Computed values

Within PBEsol, Rb$_{4}$AuI$_{2}$Cl (Imma) is found to have a V/N of 43 A^3/atom.
Within PET-OMAD-S (machine-learned potential), Sc2Se3 (Fddd) (-2% biaxial strain in the (001) plane) is found to have a V/N of 23 A^3/atom.
RuIrCu$_{2}$Al$_{2}$ (Fmm2) was studied in r²SCAN+rVV10, where its mean density of states in a window of roughly ±0.2 eV centred on E$_{F}$ equals 0.462 states/eV per atom.
VHf$_{2}$SeS$_{5}$ (Cm) was studied in rVV10, where its V/N equals 22 A^3/atom.
SrCu$_{2}$O$_{2}$ (I4$_{1}$/amd) ((110) in-plane biaxial strain of +1.5%) was studied in PBEsol, where its strain energy per atom equals 2.699 meV per atom.
montroydite (HgO) (Pnma) ((010) in-plane biaxial strain of -0.8%) was studied in r²SCAN+D3(BJ), where its strain energy per atom equals 0.982 meV per atom and its ⟨σ$_{∥}$⟩ (tension positive) equals -1.078 GPa.
Within HSE06, Zn3CdSe4 (Cm) is found to have a crystal density of 5.275 g cm⁻³, a ⟨d$_{NN}$⟩ of 2.491 Å, a cell parameter a of 15.22 Å, a lattice constant b of 4.098 Å, a lattice parameter c of 7.119 Å and a conventional unit cell angle β of 117.7 deg.
Hg$_{3}$BeS$_{2}$Se$_{2}$ (Cmm2) was studied in TM (remark: doubtful: it includes the strain energy of another functional's geometry), where its formation energy equals -0.3 eV atom⁻¹.
Ba4Cu8SnBiAs6 (I-42m) was studied in PET-OMat-S (machine-learned potential) (remark: without LO-TO splitting), where its top zone-centre optical mode equals 178 cm⁻¹.
Within r2SCAN, Pb$_{3}$Sn$_{3}$S$_{4}$Se$_{2}$ (P3m1) (under uniaxial strain of -3% in the [11-20] direction, other dimensions fixed) is found to have a ⟨d$_{NN}$⟩ of 2.860 Å, a smallest first-neighbour distance of lead of 2.875 Å and a maximum first-shell bond length around lead of 3.121 Å.
CuV$_{2}$O$_{6}$ (P-1) (+2% uniaxial deformation along [001]) was studied in MACE-MPA-0+D3(BJ) (machine-learned potential), where its strain energy per atom equals 0.834 meV per atom and its uniaxial stress (tension positive) equals 1.048 GPa.
Within r2SCAN, WPd$_{4}$Ag (Pmmm) is found to have a mean density of states in a window of roughly ±0.2 eV centred on E$_{F}$ of 0.493 states/eV per atom.
Within PET-OMAD-S (machine-learned potential), CdSnSTe (P2/m) is found to have a V/N of 25 A^3/atom.
Within AK13, Ca$_{2}$MnSbO$_{6}$ (C2/m) (remark: not the ground state) is found to have an electron effective mass of 1.34 m_e.
Hf2Ir2Co2GaAl (P-4m2) (-0.8% biaxial strain in the (001) plane) was studied in PBEsol, where its calculated electronic band gap equals 0.0 eV.
Sn5SiGe6 (P3m1) was studied in AM05, where its V/N equals 28 A^3/atom.
SrCaO4 (C2) was studied in r2SCAN, where its harmonic average of the effective mass of holes over crystal directions equals 1.586 m_e, its Voigt–Reuss–Hill shear modulus equals 39.09 GPa, its modulus of elasticity (Hill average) equals 101.9 GPa, its isotropic Poisson ratio (VRH) equals 0.304 and its polycrystalline P-wave velocity equals 6.038 km s⁻¹.
La2Pt4InPb3 (P-4m2) (on the lattice of La2Pt4InSn3) was studied in PBEsol, where its reflectance at 589 nm equals 52.78 %, its RI at 589 nm equals 2.396, its extinction coefficient κ (λ = 589 nm) equals 2.961, its RI at 193 nm equals 1.612 and its extinction coefficient κ (λ = 193 nm) equals 2.018.
InGaAs2 (P3m1) (+1.6% biaxial strain in the (10-10) plane) was studied in PET-MAD-S 1.6 (machine-learned potential), where its strain energy per atom equals 5.117 meV per atom and its ⟨σ$_{∥}$⟩ (tension positive) equals 1.911 GPa.
MgY2HfO6 (R-3) was studied in HSE06, where its calculated direct band gap equals 6.254 eV and its harmonic average of the effective mass of holes over crystal directions equals 1.361 m_e.
AlTaO$_{4}$ (P2$_{1}$/c) was studied in HSE06, where its calculated electronic band gap equals 5.2 eV.
ULa$_{2}$O$_{6}$ (P-3m1) was studied in LDA+U, where its static dielectric constant ε$_{0}$ equals 20.
Within rev-vdW-DF2, NbNO$_{2}$F$_{6}$ (C2/m) (constrained to the VNO$_{2}$F$_{6}$ lattice) is found to have a calculated electronic band gap of 3.6 eV.
Cd$_{2}$GaBiO$_{6}$ (R3) was studied in MACE-MPA-0 (machine-learned potential), where its V/N equals 13 A^3/atom.